First-principles data

Compound	Symmetry	Functional	Remark	Result
RuV2O7	Pa-3	r2SCAN+rVV10	-	enthalpy of formation -2.1 eV per atom
VNiB	Pnma	r²SCAN	-	shear modulus G 179 GPa; modulus of elasticity 443 GPa
BeMn2F6	Pnma	r2SCAN+U	-	bulk modulus 81 GPa
ordered MoTe0.5S3.5	P1	r2SCAN+rVV10	-	density 3.76 g/cc; energy above the convex hull of competing phases 54 meV per atom; cohesive energy 4.15 eV per atom
HfW4N5	R-3m	r²SCAN	-	density 15.66 g/cc; energy above the convex hull of competing phases 577 meV per atom; cohesive energy 6.50 eV per atom; density of states at the Fermi energy 0.43 per eV per atom
RbK2LiGe3Si	Pnma	r²SCAN	-	enthalpy of formation -0.3 eV per atom
Cs4Mn3(AsF6)F9	P2_1/m	r2SCAN+U	-	shear modulus G 13 GPa; modulus of elasticity 34 GPa
BaTcO3	Pm-3m	HSE	-	volume per atom 13 Å^3/atom
Sr2AgF7	P2_1/c	r²SCAN	-	calculated bandgap energy 1.3 eV
BiOsO4	P-1	r2SCAN linear response	-	magnon band width W_mag (linear-response method) 286 meV; linear-response Curie–Weiss temperature ΘCW -781 K; spin-wave velocity vsw from linear-response theory 100.9 km/s; mean-field T_N from linear-response exchange constants 1046 K
ZnAl2TaS6	P2/c	r2SCAN+rVV10	-	density 4.45 g/cc; energy above the convex hull of competing phases 35 meV per atom; cohesive energy 4.78 eV per atom; density of states at the Fermi energy 0.06 per eV per atom
Sn5Si	P1	r²SCAN	-	enthalpy of formation 0.0 eV per atom
Y2MgZrO6	R3	HSE	-	calculated Eg^dir 6.28 eV
Al4TaNb3O16	P2	r2SCAN, quasi-harmonic to first order	-	direction-averaged linear expansion coefficient αL(300 K) computed with the r2SCAN functional 5.7 10⁻⁶/K; average linear thermal expansion coefficient from 300 to 1000 K calculated with r2SCAN 7.2 10⁻⁶/K; r2SCAN-calculated mean Grüneisen constant at room temperature 1.46; r2SCAN thermal pressure coefficient at room temperature 4.23 MPa/K
LaGa3O6	Pna2_1	r²SCAN	-	density 6.16 g/cc; energy above the convex hull of competing phases 37 meV per atom; cohesive energy 5.44 eV per atom
MgZnScAlS5(0001)	P3m1	r2SCAN+rVV10	may be polar	surface energy σ 0.3 J m⁻²
Bi2NiHfO6	Pc	r2SCAN+U+rVV10	-	enthalpy of formation -2.1 eV per atom
AgInTe2	P-4m2	r²SCAN	-	magnetic moment per atom 0.0 Bohr magnetons per atom
RuIr2O7	C2/c	r2SCAN+rVV10	-	volume per atom 10 Å^3/atom
YCuZnAs2	P3m1	HSE06 under pressure (with r2SCAN's cells and pressures)	-	HSE06 volume deformation potential of the minimum direct band gap -1.72 eV
In2SnO5	C2/c	r2SCAN+rVV10	-	density 6.97 g/cc; energy above the convex hull of competing phases 41 meV per atom; cohesive energy 4.76 eV per atom
Mn2WO5	C2/c	r2SCAN+U	-	enthalpy of formation -2.1 eV per atom
HfNbFe3Rh	P6_3mc	r²SCAN	-	maximum local moment m_max 2.65 Bohr magnetons; μ_0M_s 0.00 T; unsigned degree of spin polarisation at EF 0.00 %; lowest energy among non-FM spin configurations, referenced to FM -63 meV per magnetic atom
Ca10Al6Si13N30	P1	HSE	-	calculated Eg^dir 3.06 eV